Compound & Symmetry & System & Functional & Remark & E$_{surf}$ [J/m²] \\
\hline
LuBi intermetallic & P$\bar{6}$m2 & (21$\bar{3}$1) surface & DFT (r2SCAN) & perhaps lowered by a distortion & 0.74 \\
Sn3W2O9 & P63/m & (12-30) surface & DFT (r2SCAN) & - & 0.41 \\
(110)-oriented RbTlZnSiTe$_{4}$ surface & I222 & - & DFT (r2SCAN) & - & 0.15 \\
HfTiO$_{4}$ (hafnium titanium oxide) & P2/c & (010) surface & DFT (r2SCAN) & - & 1.36 \\
(221)-oriented Ni$_{4}$SiB surface & P4/nbm & without spin polarization & DFT (r2SCAN) & - & 2.26 \\
(001)-oriented orthorhombic perovskite SrHfO$_{3}$ surface & Pnma & - & DFT (r2SCAN) & - & 1.43 \\
NH4ZnF3 & P-4m2 & (110) surface, another cut & r²SCAN+rVV10 & may be polar & 2.17 \\
Pt$_{5}$HgZn$_{4}$ intermetallic & P4/m & (111) surface & DFT (r2SCAN) & - & 1.41 \\